Within r2SCAN meta-GGA, Sc₈CoZn₃ (P6₃mc, hexagonal) is found to have a closest Sc–Co contact distance of 2.46 Å and a closest Sc–Zn contact distance of 2.76 Å. Within r2SCAN meta-GGA, Y₇Pt₂S₂ (Imm2, orthorhombic) is found to have a closest Y–Pt contact distance of 2.84 Å and a closest Y–S contact distance of 2.88 Å. Ni2Pd13 (P-1) was studied in r2SCAN meta-GGA, where its closest Ni–Pd contact distance equals 2.64 Å and its Pd–Pd nearest-neighbor distance equals 2.68 Å. Within r2SCAN meta-GGA, LiLaBiH (P4/nmm, tetragonal) is found to have a closest La–H contact distance of 2.49 Å and a closest Li–Bi contact distance of 2.86 Å.